Crystal  Symmetry  Case  Functional  Lowest optical phonon at the zone centre (negative if imaginary) [cm⁻¹]
PtNi2Pb  I-4m2  on the lattice of PtNi2Ga  DFT-PBEsol  185.1